1. 2H-molybdenum disulfide (#194), lithium substituting for molybdenum (LiMo): r2SCAN+rVV10 with HSE06 band edges (remark: a lower state may be missing; such peaks were too low in GaN) free-to-bound emission peak (radiative hole capture, initial q = -2) 0.89 eV